DFT results

Task: estimate the r²SCAN result for Fe_i migration in θ-Al2O3 [C2/m, no. 12] (path: the lowest for long-range travel along one line, charge +3) (remark: a rival form or path lies close; the supercell may bias an open shell's anisotropy; it may have changed its form; not checked against measurements).
Answer: hopping barrier for (001) biaxial strain of -2% 0.652 eV